## FeCoPd (space group Imm2), neutral Pd-on-Co antisite, 27-atom cell, from the pure elements
r2SCAN meta-GGA results
remark: doubtful: it includes the strain energy of another functional's geometry
formation enthalpy: -0.20 eV

## Cu<sub>2</sub>ScAlO<sub>4</sub> (space group P2/m, monoclinic), neutral Cu-on-Al antisite defect (CuAl), 32-atom cell, μ<sub>i</sub> = μ<sub>i</sub>(pure element)
PET-OMat-S (machine-learned potential) results
formation enthalpy: 5.91 eV

## Ge<sub>2</sub>SiN<sub>4</sub> (space group I-42d, tetragonal), neutral Si vacancy (VSi), 28-atom cell, μ<sub>i</sub> = μ<sub>i</sub>(pure element)
PBE+D3(BJ) results
remark: doubtful: it includes the strain energy of another functional's geometry
formation enthalpy: 10.50 eV

## Ti<sub>6</sub>GaAl<sub>5</sub> (space group C2/m, monoclinic), neutral Al-on-Ti antisite defect (AlTi) (next to 6 Al, 2 Ga and 4 Ti), 36-atom cell, μ<sub>i</sub> = μ<sub>i</sub>(pure element)
DFT (PBEsol) results
formation enthalpy: 0.24 eV

## Hf2S3Se (space group P3m1), neutral Se vacancy, 24-atom cell, from the pure elements
SCAN results
remark: doubtful: it includes the strain energy of another functional's geometry
formation enthalpy: 3.79 eV

## ordered Sb<sub>2</sub>Se<sub>0.5</sub>Te<sub>2.5</sub> (space group C2/m, monoclinic), neutral Sb vacancy (VSb) (next to 3 Se and 3 Te), 30-atom cell, μ<sub>i</sub> = μ<sub>i</sub>(pure element)
PBE+D3(BJ) results
formation enthalpy: 1.91 eV

## HfRu<sub>2</sub>IrO<sub>8</sub> (space group Pmmm, orthorhombic), neutral O vacancy (VO) (next to 3 Ru), 24-atom cell, μ<sub>i</sub> = μ<sub>i</sub>(pure element)
SevenNet-0 (machine-learned potential) results
formation enthalpy: 2.73 eV

## TaNbC2 (space group R-3m), neutral C vacancy, 28-atom cell, from the pure elements
DFT (PBE) results
formation enthalpy: 0.30 eV

## nickel (space group Fm-3m, cubic), neutral vacancy (VNi), 27-atom cell, μ<sub>i</sub> = μ<sub>i</sub>(pure element)
DFT (PBEsol) results
formation enthalpy: 1.75 eV
measured: Ni (Fm-3m): vacancy formation energy = 1.73 eV (monovacancy, trapping model analysis, positron annihilation)

## InGa7Se8 (space group P1), neutral Ga vacancy (site 2 of 7), 32-atom cell, from the pure elements
PBE+D3(BJ) results
remark: doubtful
formation enthalpy: 1.93 eV

## ordered Ge<sub>0.5</sub>SiSn<sub>0.5</sub>C (space group P3m1, trigonal), neutral Ge vacancy (VGe), 24-atom cell, μ<sub>i</sub> = μ<sub>i</sub>(pure element)
r2SCAN meta-GGA results
remark: doubtful
formation enthalpy: 1.32 eV

## BiRuO<sub>3</sub> (space group R3c, rhombohedral), neutral Ru vacancy (VRu), 30-atom cell, μ<sub>i</sub> = μ<sub>i</sub>(pure element)
DFT (PBE) results
remark: doubtful: it includes the strain energy of another functional's geometry
formation enthalpy: -0.31 eV

## cesium lead bromide (space group I4/mcm, tetragonal), neutral Pb vacancy (VPb), 30-atom cell, μ<sub>i</sub> = μ<sub>i</sub>(pure element)
DFT (PBEsol) results
remark: doubtful: it includes the strain energy of another functional's geometry
formation enthalpy: 2.78 eV

## FeCoB<sub>2</sub> (space group Pmn2<sub>1</sub>, orthorhombic), neutral Co vacancy (VCo), 32-atom cell, μ<sub>i</sub> = μ<sub>i</sub>(pure element)
MACE-MPA-0 (machine-learned potential) results
formation enthalpy: 1.50 eV

## LiSbTi<sub>2</sub>S<sub>6</sub> (space group R3, rhombohedral), neutral S interstitial (S<sub>i</sub>), 30-atom cell, μ<sub>i</sub> = μ<sub>i</sub>(pure element)
MACE-MPA-0 (machine-learned potential) results
formation enthalpy: 0.70 eV

## rock-salt TiN (space group Fm-3m), neutral H interstitial, 32-atom cell, Ti-rich
DFT (PBEsol) results
remark: doubtful: it includes the strain energy of another functional's geometry
formation enthalpy: 2.11 eV

## Ga<sub>3</sub>As<sub>2</sub>Sb (space group Cm, monoclinic), neutral Sb-on-Ga antisite defect (SbGa) (next to 2 As and 2 Sb), 30-atom cell, μ<sub>i</sub> = μ<sub>i</sub>(pure element)
PBE+D3(BJ) results
remark: doubtful: it includes the strain energy of another functional's geometry
formation enthalpy: 2.12 eV

## Mg3Zn4O7 (space group R3m), neutral O vacancy (site 1 of 7), 42-atom cell, from the pure elements
PBE+D3 results
remark: doubtful: it includes the strain energy of another functional's geometry
formation enthalpy: 4.55 eV

## Si<sub>4</sub>GeC<sub>3</sub> (space group P-43m, cubic), neutral Si-on-C antisite defect (SiC), 32-atom cell, μ<sub>i</sub> = μ<sub>i</sub>(pure element)
r2SCAN meta-GGA results
formation enthalpy: 0.89 eV

## HfZr<sub>4</sub>C<sub>2</sub>N<sub>3</sub> (space group Cm, monoclinic), neutral interstitial H (H<sub>i</sub>), 30-atom cell, μ<sub>i</sub> = μ<sub>i</sub>(pure element)
rev-vdW-DF2 results
remark: doubtful: it includes the strain energy of another functional's geometry
formation enthalpy: 1.36 eV

## NaGe3P3 (space group Pmc21), neutral Ge vacancy (next to 1 Ge and 3 P), 28-atom cell, from the pure elements
PET-OMat-S (machine-learned potential) results
remark: doubtful: the cell, or its vacuum, may be too small for this result
formation enthalpy: 1.91 eV

## BNbO4 (space group I41/amd), neutral O interstitial, 36-atom cell, from the pure elements
DFT (PBE) results
remark: doubtful: it includes the strain energy of another functional's geometry
formation enthalpy: 3.53 eV

## ZrPtS2Se2 (space group P3m1), neutral Se-on-Pt antisite, 24-atom cell, from the pure elements
DFT-LDA results
remark: doubtful: it includes the strain energy of another functional's geometry
formation enthalpy: 1.59 eV

## ordered Mg<sub>0.5</sub>Cd<sub>0.25</sub>Zn<sub>0.25</sub>O (space group P4/mmm, tetragonal), neutral Cd-on-Mg antisite defect (CdMg), 32-atom cell, μ<sub>i</sub> = μ<sub>i</sub>(pure element)
PBE+D3(BJ) results
formation enthalpy: 3.15 eV